First-principles data

Calculations on HfZr2Bi (I-4) with r²SCAN yield a mean Bader charge (Hf) of 0.33 e, a mean Bader charge (Zr) of 0.70 e and a mean Bader charge (Bi) of -1.74 e.